## Y<sub>2</sub>ScIn<sub>2</sub> (space group P4/mbm)
DFT-HSE06 results
N(E) within ~0.2 eV of E<sub>F</sub>: 0.565 states/eV per atom

## rock-salt GaTe, (001) facet, 11.6 Å thin film
DFT-PBEsol results
N(E) within ~0.2 eV of E<sub>F</sub>: 0.374 states/eV per atom

## CoNi<sub>2</sub>Zn (space group R-3m), (11-20) facet, 7.5 Å thin film
DFT-PBEsol results
N(E) within ~0.2 eV of E<sub>F</sub>: 1.176 states/eV per atom
spin polarization around the Fermi energy: -64.84 %
maximum site-projected spin moment: 1.911 Bohr magnetons

## TiWMoAl (space group F-43m), (110) facet, 8.8 Å thin film
r2SCAN+SOC results
N(E) within ~0.2 eV of E<sub>F</sub>: 0.654 states/eV per atom